DFT results

## VWO4 in Cmmm
r²SCAN+U results
volumetric mass density: 7.57 g/cm3

## NiMnF6 (nickel manganese fluoride) in #163
r²SCAN+U results
volumetric mass density: 4.28 g/cm3
ΔE vs. competing phases: 14 meV per atom